Simulation summary

- monoclinic Cs4PbSe6Sn in Cm, monoclinic: PBE minimum first-shell distance around Cs 3.629 Å, maximum first-shell Cs–neighbour separation r_max 4.498 Å